DFT results

## Ag3S2SbSe2 (C2, #5), Sb on the Ag site, site 2a at 0 0 0
r2SCAN+rVV10 with HSE06 band edges results
remark: further charges may be stable; From another starting structure this defect rearranged the whole cell, so a lower form exists, its energies are upper limits, and its levels may be wrong
emission width at 300 K (electron capture at charge +2): 0.23 eV

## Ag2Zn0.5Fe0.5SiS4 (Pc, #7), randomly mixed alloy
HSE06 hybrid DFT results
theoretical band gap: 2.90 eV

## Ag2BGaSe4 (I-4, #82), Ga-site Mg, in the growth that favours it most
r2SCAN with HSE06 band edges results
formation energy with Fermi level in mid gap: 0.05 eV

## Mg2N8Si5 (Cc, #9), (001) slab, Si termination above N, from the bulk band edges
r2SCAN meta-GGA results
ionization potential: 5.90 eV

## BiNbO4 (C2/c, #15), (111) slab, O termination above O and BiO2
r2SCAN meta-GGA results
tensile surface stress averaged over directions: 0.4 N/m

## As2Rh (P2_1/c, #14), As-site Ge, site 4e at 0.16 0.13 0.82
DD-RSH-CAM results
transition level above valence band (0/-1): 0.00 eV
transition level below conduction band (0/-1): 0.50 eV

## Cs2CdSn3Se8 (P212121), Al on Sn's site, site 4a at 0.23 0.43 0.98
r2SCAN+rVV10 with HSE06 band edges results
remark: further charges may be stable
unpaired electrons (charge 0): 1
unpaired electrons (charge -1): 0.00

## ErMoO4Cl (C2/m), S on Cl's site
r2SCAN with HSE06 band edges results
emission width at 300 K (hole capture at charge -1): 0.53 eV

## ordered Mg0.5Zn0.5Te (P-4m2, #115), Zn vacancy
HSE06 hybrid DFT results
remark: further charges may be stable
transition level above valence band (+2/0): 0.35 eV
transition level below conduction band (+2/0): 2.20 eV
transition level above valence band (0/-1): 0.83 eV
transition level below conduction band (0/-1): 1.72 eV
transition level above valence band (-1/-2): 0.86 eV
transition level below conduction band (-1/-2): 1.69 eV

## GaInO3 (R-3, #148), In vacancy
r2SCAN with HSE06 band edges results
remark: further charges may be stable
unpaired electrons (charge +2): 1
unpaired electrons (charge +1): 2
unpaired electrons (charge -2): 1
unpaired electrons (charge -3): 0.00

## Ca4F10Mn (R-3m, #166), (01-15) slab, 5 F termination above Ca4Mn, from the bulk band edges
r2SCAN+U results
electron affinity: 1.26 eV

## V9S8 (P1), (001) surface, ending in V2S2 over S and, on the other side, ending in V2S2 over 2 S
r2SCAN meta-GGA results
mean surface energy: 0.67 J/m²
mean tensile surface stress averaged over directions: -0.4 N/m

## celsian-type Al2BaGe2O8, Al on the Ge site, site 8f at 0.14 0.07 0.89
r2SCAN with HSE06 band edges results
remark: further charges may be stable
unpaired electrons (charge 0): 1
unpaired electrons (charge -1): 0.00

## beta-Si3N4 (P63/m), Hf on Si's site
r2SCAN meta-GGA results
transition level above valence band (0/-1): 4.09 eV

## Hg2CdS3 (Cc), (010) surface, ending in HgCdS2 over HgCdS2, from the bulk band edges
r2SCAN+rVV10 results
electron affinity: 5.67 eV

## Ca3WO6 (P21/c), Gd on Ca's site, site 4e at 0.23 0.06 0.74
r2SCAN with HSE06 band edges results
remark: further charges may be stable
zero phonon line (hole capture at charge 0): 3.95 eV
relaxation energy (hole capture at charge 0): 0.92 eV
mean phonon energy (hole capture at charge 0): 80 meV
lower bound on the Huang Rhys factor (hole capture at charge 0): 11.4
classical barrier to nonradiative capture (hole capture at charge 0): 2.50 eV
emission peak if radiative (hole capture at charge 0): 3.03 eV